Calculated properties

Task: estimate the PW91 result for WNi in P4/mmm.
Answer: V/N 13 Å³ per atom

Q: What does LDA give for a 2D form of ferrous sulfide in P4/nmm, No. 129 (1 layer)?
A: The electronic density of states near the Fermi level (within about 0.2 eV) is 0.477 states/eV per atom.

Q: What does GGA-PBE give for Cu substituting for Ni in MnNiTi2O6 in R3 (1 in 4)?
A: The net spin magnetization integrated over the cell is 13 μ_B and the largest local magnetic moment (spin contribution) is 3.738 μ_B.

Q: What does r²SCAN give for ordered Si₂.₅Ge₀.₅N₄ in Cc, No. 9?
A: The lattice parameter a is 7.805 Å, the b lattice parameter is 13.56 Å, the length of lattice vector c is 5.674 Å and the angle β between the conventional lattice vectors a and c is 90.60 degrees.

Q: What does MS2 give for the (100) surface of Ga2PAs in Pmn21 (7.9 Å film)?
A: The electron affinity χ is 3.8 eV.

Task: estimate the PBE+D3(BJ) result for W₃TaSe₈ in P6̄m2, No. 187.
Answer: GH 40.03 GPa, Young's modulus (Voigt–Reuss–Hill average) 97.16 GPa, second-order elastic constant C11 187.4 GPa, second-order elastic constant C12 42.90 GPa, second-order elastic constant C13 12.23 GPa and second-order elastic constant C33 68.93 GPa

Task: estimate the GGA-PBEsol result for the (11-20) surface of C2Si in P3m1 (8.8 Å film) (remark: doubtful: the gap is so narrow that the bands may be crossed or inverted).
Answer: computed min. direct gap 0.210 eV

Task: estimate the GGA-PBE result for TiZrSi₂O₈ in P1, No. 1.
Answer: computed band gap 4.2 eV

Q: What does GFN1-xTB (tight binding) give for AlGa₃In₂AsP₅ in Cm, No. 8?
A: The V/N is 23 Å³ per atom.

Task: estimate the GGA-PBEsol result for a neutral O vacancy (V_O) (6-fold site) in tetragonal strontium titanium oxide in I4/mcm, No. 140 (40-atom cell, from the pure elements).
Answer: energy of formation 5.3 eV

Task: estimate the EAM (force field) result for NiPtCoFe₃ in Amm2, No. 38.
Answer: lowest zone-center optical phonon frequency (negative if imaginary) 124.0 cm^-1

Q: What does WC give for a Cu3Au-type Cu₃Pd(111) slab (6.4 Å film) (remark: doubtful: it includes the strain energy of another functional's geometry)?
A: The surface formation energy is 1.6 J/m^2.

Task: estimate the GGA-PBE result for a SnPbSSe(112̄0) slab in R3m, No. 160 (6.4 Å film).
Answer: surface formation energy 0.3 J/m^2

Task: estimate the GGA-PBE result for the (11-20) surface of AgBiAsI in R3m (12.5 Å film) (remark: doubtful: the cells may differ in a second way, such as a distortion that only some of them made, so their differences needn't come from the stated change).
Answer: computed band gap 0.9 eV

Q: What does r²SCAN give for a Fe₂CaP₂(101) slab in I4/mmm, No. 139 (10.7 Å film) (remark: doubtful)?
A: The WF is 4.7 eV.

Q: What does MACE-MPA-0 (machine-learned potential) give for InBP₂ in R3m, No. 160 (remark: without LO-TO splitting)?
A: The ω_max(Γ) is 596 cm^-1.